First-principles data

crystal	symmetry	system	method	remark	result
BiTe	P-3m1	-	rVV10	-	Hill shear modulus 19.28 GPa; modulus of elasticity (Hill average) 48.81 GPa; c11 67.34 GPa; c12 20.03 GPa; c13 25.05 GPa; c33 42.87 GPa
ordered Mo0.25W0.75S0.5Se1.5	-	2D sheet, +1% biaxial strain in its plane	Stillinger-Weber (force field)	-	strain energy 2.784 meV/atom; mean in-plane 2D stress (positive = tensile) 1.423 N/m
ordered W0.375Mo0.625N	P-3m1	-3% biaxial strain in the (0001) plane, other dimensions held	GGA-PBEsol	-	near-Fermi-level density of states (DOS, window half-width ≈ 0.4 eV) 0.353 states/eV per atom; strain energy 56.58 meV/atom; average in-plane stress (tensile positive) -31.75 GPa
Li2GeWO6	R-3	+3.6% biaxial strain in the (10-10) plane, other dimensions held	GGA-PBE	-	mean distance to the closest neighbouring atom 1.961 Å; minimum first-shell distance around O 1.917 Å; longest O bond length in the first coordination shell 2.091 Å
ordered InGa0.5Al0.5Se3	P-6m2	-	SevenNet-0 (machine-learned potential)	-	Hill shear modulus 6.04 GPa; modulus of elasticity (Hill average) 17.48 GPa; c11 63.15 GPa; c12 62.54 GPa; c13 39.87 GPa; c33 77.44 GPa
CrNbCSi	R3m	-1% biaxial strain in the (0001) plane	GGA-PBEsol	-	perpendicular strain ε_⊥ along the (0001) normal 0.860 %
Ti3MoN2	C222_1	-	GGA-PBE	-	mass per unit volume 5.906 g/cm3; mean distance to the closest neighbouring atom 2.032 Å; lattice parameter a 5.861 Å; b-axis lattice constant 8.635 Å; lattice parameter c 5.946 Å
Ca2GaSbO6	P4/mmm	-	r²SCAN	doubtful: the cell is unstable against strain in DFT	Hill shear modulus 84.50 GPa; modulus of elasticity (Hill average) 218.3 GPa; c11 359.6 GPa; c12 95.93 GPa; c13 95.75 GPa; c33 286.0 GPa